First-principles data

* SrTeO3 [P2_1/m]: r2SCAN+rVV10 density 5.40 g/cm³, energy above competing phases 27 meV/atom, cohesive energy 4.72 eV/atom [observed: SrTeO3 (phase not stated): density = 4.82 g/cm³]
* Rb3Sc2AlF12 [P-1]: r²SCAN density 3.32 g/cm³, energy above competing phases 13 meV/atom, cohesive energy 5.15 eV/atom
* Cu3GeS4 [I-42m]: r²SCAN density 4.53 g/cm³, energy above competing phases -17 meV/atom, cohesive energy 3.85 eV/atom, states at Fermi level 0.59 per eV per atom
* LiIn2AsTeSe [P-4m2]: r2SCAN+rVV10 density 5.00 g/cm³, energy above competing phases 13 meV/atom, cohesive energy 3.23 eV/atom
* FeCr2N3 [C2/m]: r²SCAN density 6.18 g/cm³, cohesive energy 4.89 eV/atom
* Pb2MnO4 [P4_2/mbc]: r2SCAN+U density 8.17 g/cm³, energy above competing phases 33 meV/atom
* Tb3Mg2B4 [P-3m1]: r2SCAN+rVV10 density 6.25 g/cm³, energy above competing phases 37 meV/atom, states at Fermi level 0.57 per eV per atom
* Th4TiN5 [Pmmn]: r²SCAN density 10.96 g/cm³, energy above competing phases 74 meV/atom, cohesive energy 6.94 eV/atom, states at Fermi level 0.38 per eV per atom
* ScAl2AsTe3 [P3m1]: r2SCAN+rVV10 density 4.62 g/cm³, energy above competing phases 20 meV/atom, cohesive energy 4.04 eV/atom
* WAs2S2 [Pc]: r2SCAN+rVV10 density 6.32 g/cm³, energy above competing phases 19 meV/atom, cohesive energy 4.66 eV/atom
* NdSmO2Br2 [Pmma]: r2SCANh density 6.15 g/cm³
* Li2ZnOsO6 [R3]: r2SCAN+rVV10 density 6.24 g/cm³, energy above competing phases 26 meV/atom, cohesive energy 4.58 eV/atom
* Ra2ZrTaO6 [R-3m]: r²SCAN density 9.26 g/cm³, energy above competing phases 28 meV/atom, cohesive energy 6.64 eV/atom, states at Fermi level 0.21 per eV per atom
* W3C2 [P31m]: r²SCAN density 16.36 g/cm³, cohesive energy 7.80 eV/atom, states at Fermi level 0.397 per eV per atom
* GdAg18Rh5F36 [C2/m]: r²SCAN density 6.45 g/cm³, energy above competing phases 24 meV/atom, cohesive energy 3.51 eV/atom
* KLa3NiPtTe3 [P-3m1]: r2SCAN+D4 density 6.48 g/cm³, energy above competing phases 76 meV/atom, states at Fermi level 0.43 per eV per atom